DFT results

La2NiN3 (No. 71) / r2SCAN / shear elastic modulus 83 GPa / elastic modulus 211 GPa
Al2IrO6 (No. 136) / r2SCAN / shear elastic modulus 129 GPa / elastic modulus 329 GPa
NaTa3N5(010) (No. 63) / r2SCAN / E_surf 1.0 J/m^2
MnFe2Ge2(010) (No. 51) / r2SCAN / E_surf 1.5 J/m^2
CaHfIr (P4/nmm) / r2SCAN / shear elastic modulus 17 GPa / elastic modulus 47 GPa
ScNiCu (No. 62), spin-orbit: if heavy / r2SCAN with the coupling to phonons / linear specific heat coefficient γel (r2SCAN, incl. any SOC correction) 5.35 mJ/(mol K²)
Cu5V2O10 (No. 14) / HSE06, on the structure from r2SCAN+U, of the electrons alone, at long wavelengths / double refraction 0.142 / refractive index 2.143
Sr-celsian (SrAl2Si2O8) (No. 15) / r2SCAN+rVV10 / ΔHf -3.3 eV atom⁻¹